With r2SCAN+U shifted to the HSE06 gap, we obtain for tetragonal MoSb₄O₁₂ in I4/mmm a refractive index at 589 nm (across c) of 2.17 and a refractive index at 589 nm (along c) of 2.24.
Calculations on monoclinic CuAl₂Br₈ in C2/m with r2SCAN+rVV10 shifted to the HSE06 gap yield a refractive index at 589 nm (at 35° from c) of 1.97, a refractive index at 589 nm (along b) of 2.04 and a refractive index at 589 nm (at 38° from a) of 2.23.
With r2SCAN shifted to the HSE06 gap, we obtain for orthorhombic CsZnGaF₆ in Imma a refractive index at 589 nm (along a) of 1.48, a refractive index at 589 nm (along b) of 1.47 and a refractive index at 589 nm (along c) of 1.48.
Calculations on orthorhombic NaLiCdBr₄ in Imma with r2SCAN+rVV10 shifted to the HSE06 gap yield a refractive index at 589 nm (along a) of 1.84, a refractive index at 589 nm (along b) of 1.86 and a refractive index at 589 nm (along c) of 1.87.
With r2SCAN+rVV10 shifted to the HSE06 gap, we obtain for anti-litharge copper(I) iodide a refractive index at 589 nm (across c) of 2.42 and a refractive index at 589 nm (along c) of 2.45. As measured, CuI (phase not stated) has a refractive index of 2.346 (at 589 nm, cubic form).
Calculations on triclinic Co₄TeO₈ in P1̄ with r2SCAN+U shifted to the HSE06 gap yield a refractive index at 589 nm (at 18° from c) of 2.03, a refractive index at 589 nm (at 58° from b) of 2.39 and a refractive index at 589 nm (at 30° from a) of 2.59.
With r2SCAN+rVV10 shifted to the HSE06 gap, we obtain for orthorhombic platinum tetrafluoride (PtF₄) in Cmce a refractive index at 589 nm (along a) of 2.85, a refractive index at 589 nm (along b) of 2.10 and a refractive index at 589 nm (along c) of 2.63.
Calculations on K2ThO3 in C2/m with r2SCAN shifted to the HSE06 gap yield a refractive index at 589 nm (perpendicular to the ab plane) of 1.77, a refractive index at 589 nm (along b) of 1.82 and a refractive index at 589 nm (along a) of 1.82.
With r2SCAN+U shifted to the HSE06 gap, we obtain for monoclinic CrH₂P₃O₁₀ in P2₁/c a refractive index at 589 nm (at 21° from c) of 1.60, a refractive index at 589 nm (along b) of 1.63 and a refractive index at 589 nm (at 44° from a) of 1.64.
With r2SCAN shifted to the HSE06 gap + SOC, we obtain for rhombohedral uranium oxytetrafluoride (UOF₄) in R3m a refractive index at 589 nm (across c) of 1.66 and a refractive index at 589 nm (along c) of 1.71.
With r2SCAN+rVV10 shifted to the HSE06 gap, we obtain for SnSeS in Pmn21 a refractive index at 589 nm (along a) of 3.20, a refractive index at 589 nm (along b) of 3.21 and a refractive index at 589 nm (along c) of 3.24.
With r2SCAN shifted to the HSE06 gap, we obtain for NaGa(SeO4)2 in C2/m a refractive index at 589 nm (nearly perpendicular to the bc plane) of 1.73, a refractive index at 589 nm (along b) of 1.74 and a refractive index at 589 nm (at 3° from c) of 1.77.
With r2SCAN+rVV10 shifted to the HSE06 gap, we obtain for tetragonal KLaS₄ in P4/nbm a refractive index at 589 nm (across c) of 2.53 and a refractive index at 589 nm (along c) of 2.17.
With r2SCAN+rVV10 shifted to the HSE06 gap, we obtain for tetragonal Cs₂Hg₂MnCl₄ in I4/mmm a refractive index at 589 nm (across c) of 2.05 and a refractive index at 589 nm (along c) of 2.44.
Calculations on triclinic NaTc₂Br₈ in P1̄ with r2SCAN+rVV10 shifted to the HSE06 gap yield a refractive index at 589 nm (at 24° from a) of 2.25, a refractive index at 589 nm (at 33° from b) of 2.67 and a refractive index at 589 nm (at 33° from c) of 2.80.
Calculations on rhombohedral yttrium orthoaluminate (YAlO₃) in R3̄c with r2SCAN shifted to the HSE06 gap yield a refractive index at 589 nm (across c) of 1.96 and a refractive index at 589 nm (along c) of 1.91. Experimentally, YAlO3 (Pnma) has a refractive index of 1.95 (single crystal, at 370 nm, Ce-activated). Experimentally, YAlO3 (perovskite) has a refractive index of 1.94 (emission peak 347 nm).
Calculations on triclinic CoSb₃(PO₄)₆ in P1 with r2SCAN+U shifted to the HSE06 gap yield a refractive index at 589 nm (at 36° from b) of 1.69, a refractive index at 589 nm (at 62° from c) of 1.70 and a refractive index at 589 nm (at 30° from c) of 1.73.
With r2SCAN shifted to the HSE06 gap, we obtain for monoclinic LaAg₅S₄ in C2/m a refractive index at 589 nm (at 27° from a) of 2.84, a refractive index at 589 nm (at 53° from c) of 2.93 and a refractive index at 589 nm (along b) of 2.93.
Calculations on Tl2WBr4Cl2 in C2/m with r2SCAN+U+rVV10 shifted to the HSE06 gap yield a refractive index at 589 nm (along b) of 2.35, a refractive index at 589 nm (at 65° from a) of 2.63 and a refractive index at 589 nm (at 18° from c) of 2.83.
Calculations on orthorhombic BaTm₂ZnO₅ in Pnma with r2SCAN shifted to the HSE06 gap yield a refractive index at 589 nm (along a) of 2.02, a refractive index at 589 nm (along b) of 2.00 and a refractive index at 589 nm (along c) of 2.00.
Calculations on tetragonal CuMg₃₀NbO₃₂ in P4/mmm with r2SCAN shifted to the HSE06 gap yield a refractive index at 589 nm (across c) of 1.74 and a refractive index at 589 nm (along c) of 1.79.
Calculations on Bi2GeS4 in R-3m with r2SCAN shifted to the HSE06 gap + SOC yield a refractive index at 589 nm (across c) of 4.68 and a refractive index at 589 nm (along c) of 4.54.
Calculations on MgPoO3 in Pnma with r2SCAN shifted to the HSE06 gap + SOC yield a refractive index at 589 nm (along a) of 2.37, a refractive index at 589 nm (along b) of 2.51 and a refractive index at 589 nm (along c) of 2.48.
Calculations on trigonal Rb₂PuF₆ in P3̄m1 with r2SCAN shifted to the HSE06 gap yield a refractive index at 589 nm (across c) of 1.52 and a refractive index at 589 nm (along c) of 1.48.